{"compound": "Fe3Pt7", "space_group": "C2/m", "method": "DFT-r2SCAN", "average vacancy-set energy [eV]": 1.11}
{"compound": "Fe5Ga3Ge2", "space_group": "Cmcm", "method": "DFT-r2SCAN", "average vacancy-set energy [eV]": 0.79}
{"compound": "Ni8Si", "space_group": "I4/mmm", "method": "DFT-r2SCAN", "average vacancy-set energy [eV]": 1.36}
{"compound": "Sc5Ge3", "space_group": "P63/mcm", "method": "DFT-r2SCAN", "average vacancy-set energy [eV]": 1.89}
{"compound": "CoAl5", "space_group": "I4/mcm", "method": "DFT-r2SCAN", "average vacancy-set energy [eV]": 1.25}
{"compound": "Rh5InGa4", "space_group": "P4/mmm", "method": "DFT-r2SCAN", "average vacancy-set energy [eV]": 0.50}
{"compound": "Mg2Pd2Si", "space_group": "Immm", "method": "DFT-r2SCAN", "average vacancy-set energy [eV]": 1.26}
{"compound": "Mn2Co", "space_group": "Imma", "method": "DFT-r2SCAN", "average vacancy-set energy [eV]": 1.43}
{"compound": "L12-ordered NiPt3", "method": "DFT-r2SCAN", "average vacancy-set energy [eV]": 1.01}
{"compound": "FeCo4Al3", "space_group": "Im-3m", "method": "DFT-r2SCAN", "average vacancy-set energy [eV]": 1.71}
{"compound": "VIr3", "space_group": "Pm-3m", "method": "DFT-r2SCAN", "average vacancy-set energy [eV]": 2.64}
{"compound": "PdCu7", "space_group": "Fm-3m", "method": "DFT-r2SCAN", "average vacancy-set energy [eV]": 1.22}
{"compound": "CoNi3Si4", "space_group": "P21/m", "method": "DFT-r2SCAN", "average vacancy-set energy [eV]": 1.58}
{"compound": "SmNiSi3", "space_group": "Cmmm", "method": "DFT-r2SCAN", "average vacancy-set energy [eV]": 2.11}
{"compound": "ScFe3Si2", "space_group": "Pmmn", "method": "DFT-r2SCAN", "average vacancy-set energy [eV]": 1.58}
{"compound": "ScNbSi", "space_group": "P4/nmm", "method": "DFT-r2SCAN", "average vacancy-set energy [eV]": 2.59}